rhombohedral MnNiO6Sc2 (space group R3, #146) | r²SCAN+U (remark: the magnetic order is undecided) | net magnetic moment: 0.10 μB/atom
B2 AlRh (space group Pm-3m, #221) | r²SCAN | net magnetic moment: 0.00 μB/atom
rhombohedral Cd4MnS5 (space group R3m, #160) | r²SCAN | net magnetic moment: 0.00 μB/atom
monoclinic H4O4P2Sr (space group C2/c, #15) | r²SCAN+rVV10 | net magnetic moment: 0.00 μB/atom
FeB-type LaSi (space group Pnma) | r²SCAN | net magnetic moment: 0.00 μB/atom
Co2FeO4 (space group Imma) | r²SCAN | net magnetic moment: 0.29 μB/atom; vs experiment: Co2FeO4 (spinel, Fd-3m): saturation moment per atom 0.14 μB (0 K)
tetragonal CaO4Sr (space group P4/mmm, #123) | r²SCAN | net magnetic moment: 0.00 μB/atom
alpha-O7P2Sn2 | r²SCANh | net magnetic moment: 0.00 μB/atom
monoclinic CuLa3O6 (space group P2/m, #10) | r²SCAN+U | net magnetic moment: 0.00 μB/atom
V8Ga4CN3 (space group P-3m1) | r²SCAN | net magnetic moment: 0.00 μB/atom
cubic Fe2GaIr (space group F-43m, #216) | r²SCAN | net magnetic moment: 1.45 μB/atom
Ti2Ge (space group P-62m) | r²SCAN | net magnetic moment: 0.00 μB/atom